At the DFT-PBE level, the Fe-Pt-Ni compound FePtNi2 (space group Pmm2) (-3% biaxial strain in the (001) plane) shows a density of states within about 0.2 eV of the Fermi level of 0.861 states/eV per atom, a spin polarisation near the Fermi level of -55.77 %, a largest spin moment on one atom of 3.008 μB and a mean in-plane stress, positive in tension of -9.389 GPa.
At the GFN1-xTB (tight binding) level, SnSiGe2 (space group Pm) shows a volume of 25.2 Å³ per atom.
At the PET-OMat-S+D3(BJ) (machine-learned potential) level, a 2D form of ordered In0.5Ga0.5S0.5Se0.5 (+1.5% biaxial strain in its plane) (remark: without LO-TO splitting) shows a highest zone-center phonon of 287 cm⁻¹.
At the DFT-PBEsol level, O8ScSi2Ta (space group I-4m2) (+1.5% biaxial strain in the (110) plane, other dimensions held) shows a calculated smallest direct gap of 3.778 eV.
According to SevenNet-0 (machine-learned potential), the Fe-Pt-Ni-Ag compound Fe3Pt6Ni2Ag (space group C2/m) (+1.2% biaxial strain in the (010) plane) has an energy relative to the unstrained cell of 3.596 meV/atom and a mean in-plane stress, positive in tension of 3.408 GPa.
According to r²SCAN+rVV10, the Ce-Pd-Sn compound CePdSn (space group F-43m) (remark: doubtful: the gap is so narrow that the bands may be inverted) has a hole mass (harmonic mean over directions) of 0.944 m_e.
At the PET-OMat-S (machine-learned potential) level, ordered In0.25Ga0.75Sb0.5As0.5 (space group Amm2) (remark: without LO-TO splitting) shows a highest zone-center phonon of 219 cm⁻¹.
According to MACE-MPA-0 (machine-learned potential), LuGdO3 (lutetium gadolinium oxide) (space group P3m1) has a shear modulus (Hill average) of 36.67 GPa, a Young's modulus (Hill average) of 101.8 GPa, an elastic constant C11 of 251.4 GPa, an elastic constant C12 of 154.4 GPa, an elastic constant C13 of 101.6 GPa and an elastic constant C33 of 187.1 GPa.